| Compound | System | Functional | Remark | Result |
|---|---|---|---|---|
| amorphous Si28B24N54C8H10 cell representing SiBCN with 8 at.% H | reaction B-C + CH3OH → B-OCH3 + H-C of one molecule with one B-C bond, cleavage of one 1.64 Å bond selected for a low-lying TS, attacked B coordinated to 1 N and 2 C, departing C to 2 B and 2 Si at 91°, 117° and 121° relative to the cleaved bond | PBE0-D3(BJ) on r2SCAN+rVV10 geometries | the same calculation in r2SCAN+rVV10 missed its lab check on reaction energies; the glass is a bond-switching model; this glass's gap and easiest reactions may be those of defects; the molecule splits at another bond first | overall reaction energy from the free gas molecule and guest-free glass to the product (negative if downhill) -2.06 eV |
| ligand detachment step from AlH2(hfac)* to AlH2* + hfac* at the Cu(111) surface | hfac: hexafluoroacetylacetonate | optB88-vdW//rev-vdW-DF2 | this method puts whole depositions too far uphill; a bond is so stretched that an adsorbate may be little more than its pieces | reaction energy relative to isolated adsorbed species, without coadsorbate interactions 1.67 eV |
| phosphosilicate glass with one P to eight Si (modelled as Si32P4O74) | reaction Si-O + CH3OH → Si-OCH3 + H-O of one molecule with one Si-O bond, at one 1.63 Å bond picked for a low transition state and for a low product, with the attacked Si bonded to 4 O, and the leaving O to 2 Si at an angle of 126° to the bond | PBE0-D3(BJ) on r2SCAN+rVV10 geometries | the same calculation in r2SCAN+rVV10 missed its lab check on reaction energies; the glass is a bond-switching model | overall reaction energy from the free gas molecule and guest-free glass to the product (negative if downhill) -0.62 eV |
| α-cristobalite SiO2(101) surface with a single-silanol density of 4.9 nm⁻² | reaction O-H* + Mn(iPr-amd)2 → O-Mn(iPr-amd)* + HiPr-amd (first ligand exchange; iPr-amd = N,N'-diisopropylacetamidinato), cell cross-section 1.63 nm² parallel to the surface | rev-vdW-DF2//r2SCAN+rVV10 | not checked against measurements; a second program differs on some of this step's energies | reaction energy ΔE, separated reactants → separated products -0.66 eV; pre-desorption reaction energy, from separated reactants to adsorbed products -1.42 eV; E_des (product) 0.76 eV |
| bare GaP(110) slab | etch step *PH2 + *PH → *P + PH3(g) (PH3 forming from PH2 and a neighbouring PH; once the site has reacted with 3 HF), computational cell spanning 1.25 nm² in the surface plane | RPBE//r2SCAN+rVV10 | not checked against measurements; other bonds change too; the initial surface may have a lower form | reaction energy (to the separated products, at the best site found) 0.62 eV |
| Ge(100) 2×1 with both atoms of every dimer bearing one Br | etch step (*Ge)2GeBr2 + Br(g) → (*Ge)GeBr3 + *Ge• (Br• breaking the Ge-Ge back bond; once the site has reacted with 1 Br2), simulation cell with a 1.28 nm² cross-section parallel to the surface | RPBE//r2SCAN+rVV10 | not checked against measurements; includes the strain of a crowded layer; one ligand starts as a bridge to another atom; other bonds change too; without the halogen atom's spin-orbit coupling | ΔE_rxn (separated reactants → product) 0.05 eV; ΔE_rxn (separated reactants → product, most favourable site found) -0.69 eV |
| reaction Ni(cyclo[C(CHCH3)CHCHCHCH])(EtCp)* → Ni(EtCp)* + cyclo[C(CHCH3)CHCHCHCH]* on Al-terminated Ni2Al3(10-11) | - | r2SCAN+rVV10//rev-vdW-DF2 | this method puts whole depositions too far uphill | reaction energy relative to isolated adsorbed species, without coadsorbate interactions -1.16 eV |
| breakdown of CCHCC(O)CH2CH2CC already adsorbed on iridium (100) into CCCH2CH2CO* and CCHC* | - | RPBE//rev-vdW-DF2 | not checked against measurements | reaction energy relative to isolated adsorbed species, without coadsorbate interactions 0.29 eV |
| reaction Ni(Me-amd)* → Ni(CH3NC(CH3)NCH2)* + H* on Ni/Si-terminated NiSi(010) (axes b < a < c) | Me-amd: N,N'-dimethylacetamidinate | r2SCAN+rVV10//rev-vdW-DF2 | this method puts whole depositions too far uphill | reaction energy relative to isolated adsorbed species, without coadsorbate interactions -0.65 eV |
| reaction (Cp)* → cyclo[CCHCHCHCH]* + H* on Si-terminated PtSi(011) (axes b < a < c) precovered with 15.8 Si per nm² | 1.58 nm² of surface per periodic cell | r2SCAN+rVV10//rev-vdW-DF2 | not checked against measurements; the surface itself rearranges; the layer rearranges into a higher form than its reference, and a lower one may exist; an adsorbed state may be short-lived; the layer rearranges into a lower form than its reference; the search may have missed a lower arrangement of the layer | reaction energy relative to isolated adsorbed species, without coadsorbate interactions -0.25 eV |
| reaction SiH3Cl* → SiH2Cl* + H* on Si-terminated CoSi2(111) precovered with 2.7 Me-amd per nm² | 1.49 nm² cell, Me-amd: N,N'-dimethylacetamidinate | RPBE//rev-vdW-DF2 | not checked against measurements; the layer rearranges into a lower form than its reference; the layer has a lower arrangement that the search missed | reaction energy relative to isolated adsorbed species, without coadsorbate interactions -1.01 eV |
| reaction SiCl* → Cl* + Si* on Ni-terminated δ-Ni2Si(100) (axes b < a < c) precovered with 15.3 Si per nm² | 1.05 nm² of surface per periodic cell | RPBE//rev-vdW-DF2 | not checked against measurements; the surface itself rearranges | reaction energy relative to isolated adsorbed species, without coadsorbate interactions -0.09 eV |
| TiN(111) terminated by a full O layer occupying the next N lattice sites, with one O in three bearing H | reaction O-H* + TiCl4 → O-TiCl3* + HCl (first ligand exchange), cell cross-section 0.93 nm² parallel to the surface | rev-vdW-DF2//r2SCAN+rVV10 | not checked against measurements; a structure isn't fully relaxed | reaction energy ΔE, separated reactants → separated products -0.20 eV; E_des (product) 0.38 eV |
| Hf(NH2)Br(ads) → HfBr(ads) + NH2(ads) on mixed-terminated (Hf/N) HfN(100) | - | optB88-vdW//rev-vdW-DF2 | this method puts whole depositions too far uphill | reaction energy relative to isolated adsorbed species, without coadsorbate interactions 1.40 eV |
| GeSe2 in non-crystalline form | reaction Ge-Se + HBr → Ge-Br + H-Se of one molecule with one Ge-Se bond, averaged over 3 representative bonds | r2SCAN on r2SCAN+rVV10 geometries | the same calculation in r2SCAN+rVV10 missed its lab check on reaction energies; a learned potential made the glass; at some sites the attacked bond doesn't fully break | overall reaction energy from the free gas molecule and guest-free glass to the product (negative if downhill) 0.68 eV |
| reaction SiH* → H* + Si* on Si-terminated Mo3Si(110) precovered with 5.9 O per nm² | 1.35 nm² of surface per periodic cell | r2SCAN+rVV10//rev-vdW-DF2 | not checked against measurements | reaction energy relative to isolated adsorbed species, without coadsorbate interactions 0.18 eV |
| Ru(10-10) with 6.5 Cl per nm² on its terrace | etch step *RuO2 + *Cl → RuO2Cl(g) (the Ru is an adatom, and takes Cl from the terrace), 0.92 nm² cell | rev-vdW-DF2//r2SCAN+rVV10 | not checked against measurements; its electronic state is in doubt; r2SCAN+rVV10's magnetism here may be an artefact | energy of reaction to the adsorbed products, desorption energy not included 0.22 eV |
| reaction Zr(CH3)* + H* → Zr* + CH4* on Si-terminated ZrSi2(021) (axes c < a < b) | - | rev-vdW-DF2 | this method puts whole depositions too far uphill | reaction energy relative to isolated adsorbed species, without coadsorbate interactions 0.30 eV |
| MoOF4(a) → MoOF3(a) + F(a) on the Mo(110) surface with a preadsorbed oxygen density of 10.7 atoms/nm² | 1.12 nm² of surface per periodic cell | r2SCAN+rVV10//rev-vdW-DF2 | this method puts whole depositions too far uphill; the layer rearranges into a higher form than its reference, and a lower one may exist; an adsorbed state may be short-lived; the layer has a lower arrangement that the search missed | reaction energy relative to isolated adsorbed species, without coadsorbate interactions -0.93 eV |
| breakdown of CHCO already adsorbed on rhodium (100) into CH* and CO* | - | RPBE//rev-vdW-DF2 | not checked against measurements | reaction energy relative to isolated adsorbed species, without coadsorbate interactions -1.23 eV |
| Si(100) 2×1 with both atoms of every dimer bearing one I | etch step (*Si)2(*SiI)SiI + Br(g) → (*Si)2SiIBr + *SiI• (Br• breaking the Si-Si dimer bond), simulation cell with a 1.18 nm² cross-section parallel to the surface | rev-vdW-DF2//r2SCAN+rVV10 | not checked against measurements; a ligand bridges two atoms, which the equation doesn't show; includes the strain of a crowded layer; without the halogen atom's spin-orbit coupling | ΔE_rxn (separated reactants → product) 0.08 eV |
| SiH3SiH2SiH2* decomposition to SiH2SiH2* and SiH3* over the Si-terminated (210) facet of HfSi (lattice parameters ordered b < c < a) | - | RPBE//rev-vdW-DF2 | not checked against measurements; an adsorbate has partly split | reaction energy relative to isolated adsorbed species, without coadsorbate interactions -0.27 eV |
| reaction Al(CH3CH(CH2)CH3)(Me-amd)* → Al(Me-amd)* + CH3CH(CH2)CH3* on Al/Cu-terminated η2-CuAl(001) (axes b < c < a) | Me-amd: N,N'-dimethylacetamidinate | RPBE//rev-vdW-DF2 | this method puts whole depositions too far uphill | reaction energy relative to isolated adsorbed species, without coadsorbate interactions 0.73 eV |
| MgSiO3 in non-crystalline form | reaction Si-O + HCl → Si-Cl + H-O of one molecule with one Si-O bond, scission of one typical 1.73 Å bond, first shell of attacked Si: 4 O, of departing O: 2 Si + 1 Mg, O-centered angles involving this bond 120° and 132° | PBE0-D3(BJ) on r2SCAN+rVV10 geometries | the same calculation in r2SCAN+rVV10 missed its lab check on reaction energies; a learned potential made the glass; other bonds change too; the search is unsure in glasses with a metal; the molecule falls apart with no barrier | overall reaction energy from the free gas molecule and guest-free glass to the product (negative if downhill) 0.68 eV |
| amorphous Si3N4 with 4.3 NH2 and 4.3 NH per nm² | etch step (*N)2(*NH)Si(NH2) + HF(g) + NH3(g) → (*N)2SiF(NH2)···*NH2 + NH3(g) (HF adding across the Si-N back bond (to *NH), with NH3 as the proton's relay), at the Si that starts bonded to N at 1.71, N at 1.71, N at 1.81 and N at 1.85 Å, 1.16 nm² cell | rev-vdW-DF2//r2SCAN+rVV10 | not checked against measurements; its edge-sharing tetrahedra may be unusually reactive; one patch of a glass that a learned potential made; one site of one small amorphous model; other bonds change too; the surface is metastable, as it has a lower form | overall reaction energy (isolated reactants to isolated products) -2.69 eV; energy change on forming the adsorbed products from the separated reactants -3.33 eV; energy required to desorb the volatile reaction product 0.64 eV |
| amorphous Ta2O5 with 4.7 OH per nm² | reaction O-H* + O-Hf(C5H5)(NMe2)2* → (O)2Hf(C5H5)(NMe2)* + HNMe2 (later ligand exchange; following O-H* + HfCp(NMe2)3 → O-Hf(C5H5)(NMe2)2* + HNMe2; the grafted Hf is bonded to one O of the surface), 1.27 nm² cell | r2SCAN+rVV10 | not checked against measurements; one patch of a glass that a learned potential made; the starting surface has a lower form | ΔE_rxn (to separated products) 0.33 eV; E_rxn to the separated products, at the best site found -0.14 eV; reaction energy to the bound products, pre-desorption -0.77 eV; energy cost of releasing the product molecule from the surface into the gas phase 1.10 eV |
| W(110) with a terrace Br coverage of 0.9 nm⁻² | etch step *WBr4 + *Br → WBr5(g) (the W is an adatom, and takes Br from the terrace), simulation cell with a 1.13 nm² cross-section parallel to the surface | rev-vdW-DF2//r2SCAN+rVV10 | not checked against measurements; its electronic state is in doubt | E_rxn to the adsorbed product (lowest-energy configuration found) 1.14 eV |
| reaction cod* → cyclo[CCH2CH2CHCHCH2CH2CH]* + H* on Al/Cu-terminated θ-CuAl2(101) | cod: 1,5-cyclooctadiene | optB88-vdW//rev-vdW-DF2 | not checked against measurements | reaction energy relative to isolated adsorbed species, without coadsorbate interactions -0.05 eV |
| HfSiO4 in non-crystalline form | reaction Si-O + HBr → Si-Br + H-O of one molecule with one Si-O bond, lowest of all such bonds tested | r2SCAN+rVV10 | this method missed its lab check on reaction energies; a learned potential made the glass; the search is unsure in glasses with a metal; the attacked bond doesn't fully break | overall reaction energy from the free gas molecule and guest-free glass to the product (negative if downhill) -0.48 eV |
| otherwise unpassivated InAs(110) surface | reaction CH3* + H* → CH4(g) (recombinative desorption) at two bonded surface atoms (In-CH3 and As-H), cell cross-section 1.57 nm² parallel to the surface | rev-vdW-DF2//r2SCAN+rVV10 | not checked against measurements | energy of reaction to the separated products -0.53 eV; E_rxn, adsorbed final state, no desorption -0.68 eV; E_des (product) 0.15 eV |
| hydroxylated MgO(111), with 13.1 bridging OH per nm² | reaction O-H* + O-Mg(EtCp)* → (O)2Mg* + EtCpH (later ligand exchange; following O-H* + Mg(EtCp)2 → O-Mg(EtCp)* + EtCpH; the grafted Mg is bonded to one O and two OH of the surface), calculated in a cell of 0.91 square nanometers | RPBE//r2SCAN+rVV10 | not checked against measurements | ΔE_rxn (to separated products) 1.63 eV |
| CH3C(CH2)NCHCHNC(CH3)CH3* → CH3C(CH3)NCHCHN* + CH3CCH2* on Al-terminated NiAl(100) | - | r2SCAN+rVV10//rev-vdW-DF2 | not checked against measurements | reaction energy relative to isolated adsorbed species, without coadsorbate interactions -0.02 eV |